First-principles data

| Formula | Space group | Case | Theory | Remark | Result |
|---|---|---|---|---|---|
| BiSiTe3 (11-26) surface | P-31m | terminated by 1.5 Te (out of BiSiTe3) over Si0.5Te1.5 (out of BiSiTe3), BiSi0.5Te1.5 (out of BiSiTe3), BiSiTe1.5 (out of BiSiTe3) and BiSiTe3 | r²SCAN+rVV10 | - | scalar surface stress ½ Tr f (positive if tensile) 0.1 N/m |
| ordered Sr0.2Ca0.8Se (101) surface | C2/m | terminated by SrCa4Se5 over SrCa4Se5, from the bulk band edges | r²SCAN+rVV10 | - | ionization potential 4.9 eV |
| AgCuAl2S4 (silver copper aluminum sulfide) | I-42m | Ag vacancy defect | r²SCAN with HSE06 band edges | - | (0/-) level relative to the valence band maximum 0.25 eV; (0/-) level's depth below the conduction band minimum 2.33 eV |
| Cu3Au-type Pt3Sn (110) surface | - | terminated by half a plane of PtSn over 2 Pt | r²SCAN | - | scalar surface stress ½ Tr f (positive if tensile) 2.4 N/m |
| gallium nitride | - | complex of a N vacancy defect and H in an interstitial position | HSE06 | - | magnetic moment (q = 0) 0 μ_B |
| Al4CO4 | Cmc21 | Mg on Al's site, site 4a at 0 0.06 0 | HSE06 | further charges may be stable | (+/0) level relative to the valence band maximum 0.21 eV; (+/0) level's depth below the conduction band minimum 4.98 eV; (0/-) level relative to the valence band maximum 2.05 eV; (0/-) level's depth below the conduction band minimum 3.14 eV |
| double perovskite barium dysprosium niobate (111) surface | - | terminated by half a plane of Dy over BaO3, from the bulk band edges | HSE06 | 4f levels left out | ionization potential 3.8 eV |
| NaErS2 | R-3m | interstitial S, in the growth that favours it most | r²SCAN with HSE06 band edges | - | formation energy at the VBM for charge state +2 0.92 eV; formation energy at the VBM for charge state +1 1.22 eV; formation energy at the VBM for charge state 0 1.77 eV; formation energy at the VBM for charge state -2 7.92 eV |
| SrNi2P2 (strontium nickel phosphide) | I4/mmm | (101) face, terminated by P over Ni | r²SCAN | - | scalar surface stress ½ Tr f (positive if tensile) 1.3 N/m |
| Sr4Mn3O10 (strontium manganese oxide) | Cmce | (001) face, terminated by half a plane of O over SrMnO2 | r²SCAN+U | - | E − E_VBM of occupied surface states 0.69 eV; bulk CBM minus lowest unoccupied surface-state energy 0.28 eV; scalar surface stress ½ Tr f (positive if tensile) 0.4 N/m |
| LiWSbO6 (010) surface | Pbcn | terminated by 2 O over Li | r²SCAN | - | surface energy γ 0.3 J/m2 |
| LiBa3Ru2O9 (lithium barium ruthenium oxide) | Cmcm | (001) face, terminated by half a plane of Li over BaO3, from the bulk band edges | r²SCAN | - | ionization potential 4.2 eV |
| Sc11Nb3O24 | P1 | Ti on Nb's site, site 1a at 0.1 0.58 0.29 | r²SCAN with HSE06 band edges | further charges may be stable | PL FWHM (300 K, electron capture, initial charge 0) 0.66 eV |
| Ba2AuSi (barium gold silicide) | R3m | - | r²SCAN+rVV10 | - | layer thickness between outermost atomic planes 4.18 Å; monolayer strain on release from the crystal 0.9 %; bulk layer spacing d 8.81 Å; d_min (interlayer, atom to atom) 5.19 Å |
| Cd2GeSiAs4 | I-4 | Tm on the Cd site, Wyck. 2c, x/a = 0, y/b = 0.5, z/c = 0.25 | HSE06 | 4f levels left out | (+/0) level relative to the valence band maximum 1.01 eV; (+/0) level's depth below the conduction band minimum 0.00 eV |
| BaGaN (barium gallium nitride) | C2/m | (11-2) face, terminated by Ga over Ba2N2 | r²SCAN | - | displacement of surface gallium atoms away from the middle of the slab -0.25 Å |
| Ni1.5Co1.5V2O8 | Cmce | random alloy | HSE06 | - | computed E_g 3.4 eV |
| calcium peroxide | C2/c | S on the O site, in equilibrium with the competing phases the host would decompose into | r²SCAN with HSE06 band edges | further charges may be stable | formation energy at the VBM for charge state +1 8.54 eV; formation energy at the VBM for charge state 0 9.61 eV |
| CsNb4Br11 | Pmma | Cl on Br's site, site 4j at 0.09 0.5 0.22, in the growth that favours it most | r²SCAN+rVV10 with HSE06 band edges | - | formation energy at the VBM for charge state 0 0.09 eV |
| C12H12CdI2N6 (11-1) surface | P-1 | terminated by 2 H over 2 H and C2I, from the bulk band edges | r²SCAN+rVV10 | - | electron affinity (EA) 4.3 eV |
| pyrite-type silicon diarsenide (100) surface | - | terminated by As over Si | r²SCAN | - | surface energy γ 0.4 J/m2 |
| zirconium trisulfide | P21/m | - | r²SCAN+rVV10 with HSE06 band edges | - | p-type pinning energy E_pin(p) − E_VBM -0.32 eV; n-type doping limit below the CBM -0.71 eV |
| CsK2Sc(PO4)2 | P-3m1 | (10-10) surface, ending in K (out of KPO) over O, PO (out of KPO) and 2 O | r²SCAN | - | displacement of surface potassium atoms away from the middle of the slab 0.16 Å |
| Ca2LaSbO6 (001) surface | P21/c | terminated by O over Ca, from the bulk band edges | HSE06 | - | electron affinity (EA) 0.3 eV |